PBEsol+DMFT run on FeGa2 (Pmmm, #47) finished: largest lasting moment of a d shell in the paramagnet = 0.538 μB, largest instantaneous moment of a d shell = 1.777 μB, mass enhancement of the quasiparticles = 1.680